Simulation summary

We ran PBE on β-Li3O4V (+0.8% strain applied along the [010] axis) and found that its lowest optical phonon frequency at Γ (imaginary shown as negative) is 141.2 cm-1, its average high-frequency dielectric constant is 3.175 and its directionally averaged long-wavelength refractive index is 1.782.
When GePt4Si3 [No. 6] is calculated with MACE-MPA-0 (machine-learned potential), the lowest optical phonon frequency at Γ (imaginary shown as negative) is 21.75 cm-1.
We ran Tersoff (force field) on hexagonal-diamond Ge (ε_biax = +3.6% in the (0001) plane) and found that its lowest optical phonon frequency at Γ (imaginary shown as negative) is 102.5 cm-1.
When ZrSiGe2 [P-4m2] is calculated with PBEsol, the lowest optical phonon frequency at Γ (imaginary shown as negative) is -39.13 cm-1.
We ran RPBE on AsGaIn2Sb2 [No. 156] and found that its lowest optical phonon frequency at Γ (imaginary shown as negative) is 35.25 cm-1.
We ran PET-OMAD-S (machine-learned potential) on HgZn4As3 [P4/mmm] and found that its lowest optical phonon frequency at Γ (imaginary shown as negative) is 39.59 cm-1.
When Ir2TiZn [No. 225] (ε_biax = -2.4% in the (111) plane) is calculated with PET-OMAD-S (machine-learned potential), the lowest optical phonon frequency at Γ (imaginary shown as negative) is 167.8 cm-1.
When a sheet of MnF2 is calculated with PBEsol+U, the lowest optical phonon frequency at Γ (imaginary shown as negative) is 258.7 cm-1.
When H2SeSi [No. 123] (in the SiTeH2 lattice) is calculated with PET-OMAD-S (machine-learned potential), the lowest optical phonon frequency at Γ (imaginary shown as negative) is -278.9 cm-1.
We ran PET-OMAD-S (machine-learned potential) on Ge3Si3Sn2 [No. 156] (under 2 GPa pressure) and found that its lowest optical phonon frequency at Γ (imaginary shown as negative) is 22.13 cm-1.
When argutite (GeO2) (-1% strain applied along the [001] axis) is calculated with PET-OMat-S+D3(BJ) (machine-learned potential), the lowest optical phonon frequency at Γ (imaginary shown as negative) is 104.6 cm-1.
When Al2CuRu [No. 123] is calculated with PET-OMat-S (machine-learned potential), the lowest optical phonon frequency at Γ (imaginary shown as negative) is 140.9 cm-1.
We ran SevenNet-l3i5+D3(BJ) (machine-learned potential) on Br2LuO2Sc [No. 99] (ε_biax = -2.4% in the (001) plane) and found that its lowest optical phonon frequency at Γ (imaginary shown as negative) is 57.05 cm-1.
We ran PBE on CaClH [No. 129] (in the SrHCl lattice) and found that its lowest optical phonon frequency at Γ (imaginary shown as negative) is 57.92 cm-1, its average high-frequency dielectric constant is 3.549, its directionally averaged long-wavelength refractive index is 1.884 and its birefringence (ne − no) is -0.030.
We ran PBE+D3 on CdMgO3Zn [No. 156] (+4.5% strain applied along the [0001] axis) and found that its lowest optical phonon frequency at Γ (imaginary shown as negative) is 49.47 cm-1.
When As2Mg2Zn [No. 139] is calculated with PET-OMat-S (machine-learned potential), the lowest optical phonon frequency at Γ (imaginary shown as negative) is 11.89 cm-1.